Computed values

When chalcopyrite AgInS2 (I-42d, No. 122) is calculated with r2SCAN, the ΔHf is -0.58 eV atom⁻¹.